Simulation summary

SrAg2PbCl6 (R-3, no. 148), at 3 GPa; r2SCAN meta-GGA; static dielectric constant: 9.3
In5Sb3Se3 (Pmm2, no. 25); PET-OMat-S (machine-learned potential); formation energy: -0.27 eV per atom
chalcopyrite CuBSe2, +1.5% uniaxial strain along [110]; r2SCAN meta-GGA; volume: 17.0 Å³ per atom
Nb2MoAlC2 (P6_3mc, no. 186); MS2; density of states within about 0.4 eV of the Fermi level: 0.402 states/eV per atom